Lu2ScAlO6 (I4/m) | DFT-r2SCAN | cell length a 5.369 angstrom | unit-cell edge length c 7.602 angstrom | mass density 7.847 g/cm3 | average nearest-neighbor distance ⟨d_NN⟩ 1.967 angstrom | distance from oxygen to the closest atom in its first coordination shell 1.813 angstrom | longest center-to-vertex distance in the O coordination polyhedron 2.311 angstrom
Hf4ZrCN4 (R3m) | SevenNet-l3i5 (machine-learned potential) | lowest optical phonon frequency at Γ (imaginary shown as negative) 68.86 cm-1
ZrTaSi2 (Pmm2), at 2.5 GPa | DFT-PBE | volume per atom 17 Å³/atom
Ga5ScN6 (R3), constrained to the Ga5AlN6 lattice | GFN1-xTB (tight binding) | lowest optical phonon frequency at Γ (imaginary shown as negative) 84.96 cm-1
CdF2 (P42/mnm) | PBE+U | computed E_gap 2.9 eV; vs experiment: CdF2 (Fm-3m): band gap = 8.0 eV (approximate)
CSi3 (P3m1), -0.5% uniaxial deformation along [0001] | DFT-PBEsol | volume per atom 14 Å³/atom
MgCoGeO4 (Imma) | DFT-PBEsol | net magnetization 0.0 μB per atom
cubic HfO2 (Fm-3m), at 6 GPa | DFT-r2SCAN | lowest optical phonon frequency at Γ (imaginary shown as negative) 259.7 cm-1 | ⟨ε_∞⟩ 4.905 | zero-frequency electronic refractive index (directional average) 2.215 | optical anisotropy Δn (n_e − n_o) 0.000; vs experiment: HfO2 (phase not stated) at ambient pressure: electronic permittivity = 4 (from refractive index squared), refractive index = 1.95 (infrared)
In4AlN5 (R-3m) | MACE-MPA-0 (machine-learned potential) | incompressibility 187 GPa
GaAlP2 (Pmc21), uniaxial ε_[001] = +2.4%, ε_⊥ = 0 | DFT-PBEsol | average nearest-neighbor distance ⟨d_NN⟩ 2.371 angstrom | distance from phosphorus to the closest atom in its first coordination shell 2.369 angstrom | longest center-to-vertex distance in the P coordination polyhedron 2.410 angstrom
ZnSe (F-43m), constrained to the ZnS lattice | MS2 | computed E_gap 2.2 eV; vs experiment: unstrained ZnSe (wurtzite, P63mc): band gap = 2.83 eV (300 K, direct)
TiTaMo4 (P2/m), (001)-plane biaxial strain: +0.75% | LAK | density of electronic states g(E) within roughly 0.2 eV on either side of the Fermi level 0.786 states/eV per atom